First-principles data

Formula, Symmetry, System, Functional, Remark, Result
cadmium tin telluride Cd3SnTe4, No. 121, "neutral missing tin atom, cell size N_atoms = 32", HSE06, -, computed occupied-unoccupied gap 0.000 eV
In3Ga21Te10Br2S12, No. 157, pair in the middle configuration, MS-PBEl, -, computed occupied-unoccupied gap 0.000 eV
Rb2Cu2TiTe4, C222, "Sb substituting for Te, 1 in 16", HISS, -, computed occupied-unoccupied gap 0.785 eV; net spin magnetic moment per cell 1 μB; highest spin magnetic moment among all atomic sites 0.273 μB
Ti3Si5C8, No. 156, "phosphorus-for-silicon substitution (site 1 of 5), dopant: P, 20%", HSE06, "doubtful: the moment doesn't fit the electron count, so bands are partly filled on this k-mesh", computed occupied-unoccupied gap 0.000 eV; net spin magnetic moment per cell 0.520 μB; highest spin magnetic moment among all atomic sites 0.183 μB
Ba-Al-Sn compound Ba3Al2Sn3, No. 11, "strontium-for-barium substitution (9-fold site), 1 in every 12 substituted", SG4, -, computed occupied-unoccupied gap 0.000 eV
Ta3Al2C, P4132, "Ti substituting for Ta, 1 in 12", HSE06, -, computed occupied-unoccupied gap 0.000 eV
In7AlAs3Sb5, No. 156, "tin-for-aluminum substitution, 1 in every 4 substituted", SOGGA, "doubtful: the moment doesn't fit the electron count, so bands are partly filled on this k-mesh", computed occupied-unoccupied gap 0.000 eV
TaP (tantalum phosphide), No. 109, "neutral native phosphorus interstitial, cell size N_atoms = 36", rev-vdW-DF2, -, computed occupied-unoccupied gap 0.000 eV
Cs-In compound CsIn3, No. 22, "lead-for-indium substitution (6-fold site), 1 in every 18 substituted", AM05, -, computed occupied-unoccupied gap 0.000 eV
SnGe8Si3, P3m1, -, r2SCAN+rVV10, -, computed occupied-unoccupied gap 0.000 eV
rhombohedral arsenic telluride, -, "nickel-for-tellurium substitution (3-fold site), 1 in every 21 substituted", sX-LDA, -, computed occupied-unoccupied gap 0.190 eV
Cu2O3 (copper(III) oxide), No. 43, -, vdW-DF2, -, computed occupied-unoccupied gap 0.175 eV